Computed values

Crystal; Space group; Functional; E_f [eV per atom]
LaMg2Zn2Ga2; R-3m; r²SCAN; -0.4
Tc3Se4Cl; P-1; r2SCAN+rVV10; -0.7
Ba3ZnIn3; C2/m; r²SCAN; -0.5
LuNiC2; Amm2; r²SCAN; -0.4
Y3Fe2Ru4; P-1; r²SCAN; -0.2
Ra2LuCmO6; Fm-3m; r²SCAN; -3.0
Ba2MgBi2; Cmc21; r2SCAN+rVV10; -1.0
Tl2AsHS4; P1; r2SCAN+rVV10; -0.3
CuOF2; C2/m; r2SCAN+rVV10; -1.3
Ag2AuGaF6; C2/m; r²SCAN; -1.8
Ta6WRu5; Immm; r²SCAN; -0.3
K3Na2TcO6; C2/m; r²SCAN; -1.7
CaMnSb3; Pbcm; r²SCAN; -0.5
C30H30Gd2N2O16; P-1; r2SCAN+rVV10; -0.7
Na3Eu3AlP4; P63mc; r²SCAN; -1.0
Li2ZrSn3S6; C2/m; r²SCAN; -1.0
CuGeS3; P21/m; r2SCAN+rVV10; -0.3
Hf2ZrSn; Cmcm; r²SCAN; -0.4
K2U2HfSe6; C2/m; r2SCAN+rVV10; -1.6
Ag4Al5; P-1; r²SCAN; 0.0
Mg2Rh; P-62m; r²SCAN; -0.4
HfTi4Sn; P6/mmm; r²SCAN; -0.2
Sr2Pt4SnSb3; P-4m2; r²SCAN; -0.9
La3Ni7Ga4; C2/m; r²SCAN; -0.5